PBE+D3(BJ) run on hexagonal Ag3Cl2Br in P-6m2, #187 finished: V/N = 22.0 Å³/atom